DFT results

surface reaction RhCl(PF3)2(a) → RhCl(PF3)(a) + PF3(a) on Si-terminated MnP-structured RhSi(011) (axes b < a < c) by harmonic transition-state theory on RPBE//rev-vdW-DF2 (remark: it probably has a faster way to split) => log₁₀ of the forward rate constant k<sub>f</sub> (s⁻¹) at 200 °C 3.0, log₁₀ of the forward rate constant k<sub>f</sub> (s⁻¹) at 300 °C 4.6, log₁₀ of the forward rate constant k<sub>f</sub> (s⁻¹) at 400 °C 5.7, log₁₀(k_−1/s⁻¹), reverse step, per site with θ = 1 for each reacting adsorbate, T = 300 °C 8.6, log10 of the reactive sticking coefficient at 300 °C 0.0